DFT results

formula, space group, system, theory, remark, result
Ru atom dissolved interstitially in amorphous Si2N2O, -, "q = +3, EF = Eg/2 above the VBM, average of the lowest-energy sites of all cells", r2SCAN meta-GGA, not checked against measurements; a learned potential made the glass; the guest binds to a flaw of the glass in some cells, solution energy (against bulk Ru) 8.12 eV; solution energy (against a free Ru atom) 1.85 eV
"cleavage of hydrogen from surface-bound CH3NC(CH3)N, with CH3NC(CH2)N and H both staying adsorbed, on RuAl(100) terminated by aluminum", -, -, harmonic transition-state theory on optB88-vdW//rev-vdW-DF2, the same calculation in rev-vdW-DF2 missed its lab check on barriers, "log10 of the backward rate constant in s⁻¹ (300 °C, per site at unit coverages) 0.5"
Mg at the Σ7 (321)[-111] symmetric tilt grain boundary in fcc Cu, -, one solute atom per 0.96 nm², RPBE, only its sign in r2SCAN was checked against measurements, Rice-Wang change in the work of separation per solute atom (negative if embrittling) (solute left where the cleavage finds it) 0.14 eV
polar orthorhombic HfO2 (space group 29) with cation-site Sr at 3.12% and compensating O vacancies on 1.56% of the O sublattice, -, "(001) thin film, in-plane biaxial strain 0%, one Hf31SrO63 quasirandom supercell, homogeneous ferroelectric switching along the polar/spacer layer-exchange path", r2SCAN+rVV10, not checked against measurements, "energy of the reversed state relative to the start, with the dopants left in place 21.9 meV per formula unit; spontaneous polarization (half the charge switched along c) 49.7 μC/cm²"
aqueous cleavage of the Si-Si bond of SiH3-SiH3 (a cluster model of silicon) by F⁻, -, "3 additional explicit water molecules, 1 M etchant, associative mechanism", r2SCAN-D4/SMD//B3LYP-D4, this method missed its lab check; the change with temperature is unreliable, "log10 of the Eyring rate per bond in s⁻¹ (80 °C, 1 mol/L of etchant) -2.2"
CoSi2, Fm-3m, "fluorite structure, under hydrostatic tensile loading", DFT (PBEsol), -, hydrostatic tensile stress (at 0.8% mean linear strain) 4.40 GPa; hydrostatic tensile stress (at 2% mean linear strain) 10.1 GPa; hydrostatic tensile stress (at 4% mean linear strain) 17.4 GPa; hydrostatic tensile stress (at 6% mean linear strain) 21.9 GPa; hydrostatic tensile stress (at 8% mean linear strain) 25.0 GPa; hydrostatic tensile stress (at 10% mean linear strain) 27.0 GPa
interstitial O in amorphous In-Ga-O with an In/Ga atomic ratio of 1/5, -, "site where the 0 charge state forms a peroxide anion, each O coordinated to two Ga, at 1.99 and 2.07 Å for one O and 1.88 and 2.34 Å for the other", HISS, "a learned potential made the glass; not checked against measurements, and a related check on crystals missed; a single hole may be bound too weakly; one site in one model; a lower form of another sort isn't counted", effective correlation energy U -0.58 eV
CHNC(CH3)NC* + O* → CNC(CH3)NC* + OH* step on the (0001) surface of Co, -, -, harmonic transition-state theory on RPBE//rev-vdW-DF2, -, "log10 of the forward rate constant in s⁻¹ (200 °C, per site at unit coverages) 4.6; log10 of the forward rate constant in s⁻¹ (300 °C, per site at unit coverages) 6.3; log10 of the forward rate constant in s⁻¹ (400 °C, per site at unit coverages) 7.5; log10 of the backward rate constant in s⁻¹ (300 °C, per site at unit coverages) 1.2"
a parallel bilayer of MoSe2 sliding from AbA BcB to AbA CaC stacking, -, "sites lettered from the bottom, anions in capitals", optB86b-vdW, not checked against measurements; sensitive to the choice of valence shells, interlayer binding energy 24.84 meV/Å²; sliding barrier 16.81 meV per unit cell; sliding barrier per area 1.792 meV/Å²; peak interlayer shear stress 478 MPa
(111)-oriented Al3Sc with Al(N(CH3)2)2Cl adsorbed on its Al/Sc-terminated surface, -, -, r2SCAN+rVV10//rev-vdW-DF2, the same calculation in rev-vdW-DF2 missed its lab check on binding energies, harmonic free energy of adsorption at 10 Pa (200 °C) -0.71 eV; harmonic free energy of adsorption at 10 Pa (300 °C) -0.40 eV; harmonic free energy of adsorption at 10 Pa (400 °C) -0.09 eV
α-cristobalite SiO2(101) slab with single (Q3) silanols at a coverage of 4.9 nm⁻², -, "O atom (in a molecule with no bond to the surface; bonded to C; accepting 2 H bonds from O) of intact adsorbed hexafluoroacetylacetone (enol), surface coverage 0.61 nm⁻²", PBEsol ΔSCF on r2SCAN+rVV10 geometries, not checked against measurements, core-level O 1s binding-energy shift (relative to O bonded to C in gaseous Hhfac) -0.04 eV
clean NiSi(010) slab (Miller indices referred to the Pnma cell with b shortest), -, "surface Si atom (bonded to 4 Ni and Si, and to Cl and Ta of the adsorbate; level with the adsorbate-free surface's top heavy atom) beside intact adsorbed TaCl5, surface coverage 0.89 nm⁻²", PBEsol ΔSCF on r2SCAN+rVV10 geometries, "its lab check passed, but had no case like this; the thin slab distorts; the surface is metastable, as it has a lower form; at best metastable, as a reacted form is lower", "core-level Si 2p3/2 binding energy (from the Fermi level, calibrated to one measured line) 100.37 eV; core-level Si 2p3/2 binding-energy shift (relative to the substrate's own line) 0.61 eV"
(001)-oriented polar orthorhombic Hf0.5Zr0.5O2 (space group Pca2_1) between short-circuited (110)-oriented molybdenum electrodes, -, "8 cation planes thick, ordered alloy, bcc Mo strained to fit the film, single domain, polarization counted from cubic fluorite, with Si in place of all the outermost cations at its top interface, polarized away from the top interface, at the interface that the polarization points away from", r2SCAN+rVV10, not checked against measurements; the film reconstructed here, distance from the film's outermost cations to the electrode's first plane 2.75 Å; buckling of the electrode's first plane 0.38 Å; Bader charge of the nearer half of the electrode 4.66 e/nm²; mean Bader charge of the film's outermost O -1.42 e; greatest height of the film's O beyond its outermost cations 1.57 Å
SiO2-covered Si3N4 (model 2), -, N atom (bonded to 3 Si at 1.75 to 1.79 Å; 1.8 Å from the defect's centre; 1.3 Å into the amorphous Si3N4 from the interface) at a Si dangling bond (backed by three N) (charge 0; spin moment 1 μB; 2.4 Å into the amorphous Si3N4 from the interface) in a stack, HSE06 ΔSCF, atoms' shifts narrowly missed their lab check; one small model of the interface; the mean of any spin-split line, core-level N 1s binding-energy shift (relative to the same atom without the defect) -0.02 eV
Pd2Si, P-62m, "N interstitial migration, at the highest saddle for diffusion along [001], N next to 1 Si and 2 Pd, host Si displaced off the lattice sites", r2SCAN meta-GGA, -, vibrational energy ħω of N in the fixed host (lowest of three modes) 41 meV; vibrational energy ħω of N in the fixed host (middle of three modes) 54 meV; vibrational energy ħω of N in the fixed host (highest of three modes) 100 meV
a free-standing (-111) film of 6 cation layers cut from monoclinic (P21/c) ZrO2, -, with 2 H2O taken up on each face per 44 Å² cell, one-shot HSE06 on r2SCAN+rVV10 orbitals and geometries, the same calculation in r2SCAN+rVV10 missed its lab check, "surface energy (mean of both faces, relative to the crystal and free H2O at 0 K) 0.22 J/m²; energy change from the bare film (per H2O taken up, negative if favorable) -1.140 eV"
CsCl-type IrAl(110)/7.9 Cl atoms per nm²/CsCl-type IrAl(110) junction, -, "stack given from the bottom upwards, close-packed rows aligned", LAK + Landauer transport, the same calculation in r2SCAN missed its lab check on sharp joins of pure metals; an idealized interface, specific resistance 15.2 fΩ m²; mean electron reflection probability 81.1 %; Landauer conductance per area 0.05334 ×10¹⁵ S/m²
"*NH3 → *NH2 + *H on NH*-precovered Ru(0001), 9.8 NH* nm⁻²", -, 1.02 nm² of surface per periodic cell, harmonic transition-state theory on rev-vdW-DF2, "this method missed its lab check on clean surfaces' barriers; the layer rearranges into a higher form than its reference, and a lower one may exist", "log10 of the forward rate constant in s⁻¹ (200 °C) 2.5; log10 of the forward rate constant in s⁻¹ (300 °C) 4.4; log10 of the forward rate constant in s⁻¹ (400 °C) 5.8; log10 of the backward rate constant in s⁻¹ (300 °C, per site at unit coverages) 7.3; log10 of the reaction probability per collision from the gas (300 °C, if the layer doesn't block it) -7.7"
wurtzite AlN, P6_3mc, "Re at the Al position, charge-neutral", DFT (PBEsol), -, distance from Re to N (the 3 nearest N) 1.99 Å; stretching force constant between Re and N (the 3 nearest N) 17.7 eV/Å²; distance from Re to N (the 4th nearest N) 2.22 Å; stretching force constant between Re and N (the 4th nearest N) 5.7 eV/Å²
Si-O bond breaking by NH3(aq) in SiO2 modeled as a SiF3-OSiH3 cluster, -, "3 additional explicit water molecules, 1 M etchant, associative mechanism", r2SCAN-D4/SMD//B3LYP-D4, this method missed its lab check, "Gibbs energy barrier at 25 °C (largest rise from the reactants or any minimum reached first, even off the path) 79.9 kJ/mol; log10 of the Eyring rate per bond in s⁻¹ (25 °C, 1 mol/L of etchant) -1.2"
H-terminated Ge(110) (apart from the reaction site), -, "band of the antisymmetric C-H stretch of CH3 bonded to Si (2 modes per cell) at the reacting site after the step SiH3CH3(g) → SiH2CH3* + H* (at two bonded surface atoms (bare Ge and bare Ge)), cell covering 1.4 square nanometres", DFT (PBEsol), not checked against measurements; the product may have lower forms, "infrared intensity (per cell, field normal to the surface) 0.8 km/mol"
δ-ZnCl2(100), -, "reaction Zn(THF)* + 2 Cl* → Zn vacancy + ZnCl2(THF)(g) at a top Zn atom (originally bonded to 4 Cl), 1.82 nm² cell", RPBE//r2SCAN+rVV10, not checked against measurements, desorption energy of the etch product 0.63 eV
gaseous HfF4(PMe3), -, name: tetrafluoro(trimethylphosphine)hafnium, ωB97M-V//ωB97X-D3(BJ), -, change in the cation's energy on relaxing from the neutral's geometry -1.40 eV
H-covered Si(001)-2×1, -, "reaction GeH4(g) + H* → GeH3* + H2(g) (exchange with a surface group; the molecule's Ge atom gives one of its own H atoms to the leaving group, and takes the surface's) at a surface Si atom, cell cross-section 2.36 nm² parallel to the surface", transition-state theory on r2SCAN+rVV10, not checked against measurements, "log10 of the rate of crossing the barrier in s⁻¹ (from the gas at 1 Torr, per free site, 400 °C) -9.4; log10 of the rate of crossing the barrier in s⁻¹ (from the gas at 1 Torr, per free site, 600 °C) -6.0; log10 of the rate of crossing the barrier in s⁻¹ (from the gas at 1 Torr, per free site, 800 °C) -3.9; log10 of the rate of crossing the barrier in s⁻¹ (from the gas at 1 Torr, per free site, 1000 °C) -2.3"
amorphous HfO2 film surface carrying 6.7 fluorine atoms per nm², -, "reaction HfBr2* + 2 F* → Hf vacancy + HfF2Br2(g) at a top Hf atom (originally bonded to 5 F and 1 O), simulation cell with a 1.19 nm² cross-section parallel to the surface", r2SCAN+rVV10, "not checked against measurements; a state may be metastable; one patch of a glass that a learned potential made; the surface is metastable, as it has a lower form", desorption energy of the etch product 4.24 eV
α-PbO2-type TiO2 with 1 Be for Ti and 2 Sb for Ti in 8 formula units, -, "lowest arrangement found, stress-free", HSE06 on r2SCAN+rVV10 geometries, the same calculation in r2SCAN+rVV10 missed its lab check; the rutile cell is partly reconstructed; the α-PbO2-type cell is partly reconstructed; these methods wrongly put other TiO2 phases below rutile; the α-PbO2-type cell's phonons weren't tested, energy relative to the rutile phase 23.6 meV per formula unit
ZrSi2, Cmcm, "Pt at the Si position, Si 4c site with nearest-neighbor Si at 2.39 Å", r2SCAN meta-GGA, not checked against measurements, "formation energy relative to that of Pt's most stable site (extreme Zr-rich limit, where a native defect costs no energy) 0.45 eV; formation energy relative to that of Pt's most stable site (extreme Si-rich limit, where a native defect costs no energy) 1.24 eV; formation energy relative to that of Pt's most stable site (chemical potentials midway between their two extremes) 0.45 eV"
the gas-phase insertion Al(CH3)2Cl + SiH2 → Al(SiH2CH3)(CH3)Cl, -, -, CCSD(T)//ωB97X-D3(BJ), -, reaction enthalpy at 298 K -215.7 kJ/mol
"(C, O)-codoped wurtzite Al0.67Sc0.33N (4.17% and 4.17% of anion sites, respectively)", -, "0 GPa, Al32Sc16C2N44O2 quasirandom supercell, single configuration", HSE06 hybrid DFT, this method missed its lab check, calculated band gap (counting any defect levels) 3.69 eV
the gas-phase reaction AlCl2(OH) → AlCl2 + OH, -, -, ωB97M-V//PBE0-D3(BJ), not checked against measurements, bond dissociation enthalpy at 298 K 532.4 kJ/mol; Gibbs energy of reaction at 298 K and 1 bar 488 kJ/mol; Gibbs energy of reaction at 500 K and 1 bar 457 kJ/mol; Gibbs energy of reaction at 700 K and 1 bar 428 kJ/mol
wurtzite ZnO, P6_3mc, "oxygen–zinc divacancy (Vac_{O}–Vac_{Zn}), charge +1, spin 1/2, about C1 symmetry, nucleus: O with 3 Zn at 1.88 to 1.90 Å, 3.48 Å from the atom with the most spin", HSE06 hybrid DFT, -, isotropic ¹⁷O hyperfine coupling a -3.14 MHz; axial ¹⁷O hyperfine coupling b (A∥ = a + 2b) -3.28 MHz; quadrupole coupling eQVzz/h of ¹⁷O 3.48 MHz; field-gradient asymmetry η 0.11; net spin on the atom (in its Voronoi cell) 0.018 electrons; net s spin on the atom (in its PAW sphere) 0.001 electrons
amorphous In-Ga-Zn-O (In:Ga:Zn = 1:4:1), -, "O atom (bonded to 3 Ga; 3.38 Å from the defect) at an O vacancy (charge 0; the missing O was bonded to 1 In and 2 Ga; nearest metals Ga at 1.6 Å, Ga at 1.7 Å, In at 2.0 Å, Ga at 3.0 Å and Ga at 3.3 Å)", r2SCAN meta-GGA, not checked against measurements; a learned potential made the glass; with the core hole its sign may differ, initial-state O 1s binding-energy shift (relative to its element's mean in the defect-free film) 0.95 eV; initial-state O 1s binding-energy shift (relative to the same atom without the defect) 0.00 eV